Computed values

Task: estimate the DD-RSH-CAM result for P at the Mg position (P(Mg)) in magnesium zinc selenide MgZn₃Se₄ [P4̄3m, cubic] (ordered phase of the alloy).
Answer: closest phosphorus–selenium distance, charge state 0 2.48 angstrom, off-centre displacement of the P atom at charge 0 0.63 angstrom, closest phosphorus–zinc distance, charge state -1 2.43 angstrom, off-centre displacement of the P atom at charge -1 0.81 angstrom, closest phosphorus–selenium distance, charge state -2 2.27 angstrom and off-centre displacement of the P atom at charge -2 1.45 angstrom